{"formula": "Al(CH3)2–H bond-breaking step AlH(CH3)2* → Al(CH3)2* + H* on Al-terminated Al3Ti(110) with 3.6 CH3CH(CH3)O nm⁻² preadsorbed", "case": "supercell area of 1.4 nm²", "xc": "optB88-vdW//rev-vdW-DF2", "remark": "the same calculation in rev-vdW-DF2 missed its lab check on clean surfaces' barriers; the layer rearranges into a higher form than its reference, and a lower one may exist; the barrier may be too low, as DFT didn't follow the whole path; it binds differently on the clean surface", "energy of the transition state less that on the clean surface, both relative to the gas [eV]": 1.02}
{"formula": "HCl* → Cl* + H*, RhAl(110), Al/Rh-terminated, 6.9 Cl·nm⁻² pre-adsorbed", "case": "supercell area of 1.01 nm²", "xc": "r2SCAN+rVV10//rev-vdW-DF2", "remark": "the same calculation in rev-vdW-DF2 missed its lab check on clean surfaces' barriers; the clean surface's value is doubtful", "energy of the transition state less that on the clean surface, both relative to the gas [eV]": 0.15}
{"formula": "the reaction Al(CH3)2Cl* → Al(CH3)2* + Cl* on Al/Co-terminated CoAl(110) precovered with 3.3 PF3 per nm²", "case": "0.91 nm² cell", "xc": "RPBE//rev-vdW-DF2", "remark": "the saddle is mainly another motion than the bond's breaking; the clean surface's value is doubtful; the top lies below the separated reactants or products", "energy of the transition state less that on the clean surface, both relative to the gas [eV]": 0.96}
{"formula": "*MoO2Br2 → *MoOBr2 + *O on CO*-precovered Mo(110), 10.7 CO* nm⁻²", "case": "supercell area of 1.12 nm²", "xc": "rev-vdW-DF2", "remark": "this method missed its lab check on clean surfaces' barriers; the saddle has no imaginary mode on a rigid slab; further bonds break past the saddle", "energy of the transition state less that on the clean surface, both relative to the gas [eV]": 4.19}